{"compound": "hexagonal AgKMo6S6", "space_group": "P-6", "method": "r²SCAN", "computed electronic band gap [eV]": 0.00}
{"compound": "tetragonal AsMgNTh", "space_group": "P4/nmm", "method": "HSEsol", "computed electronic band gap [eV]": 1.54}
{"compound": "tetragonal AlLiS4Zn2", "space_group": "I-4", "method": "r2SCANh", "computed electronic band gap [eV]": 4.16}
{"compound": "RbWSbO6", "space_group": "Ima2", "method": "HSE06", "computed electronic band gap [eV]": 4.41}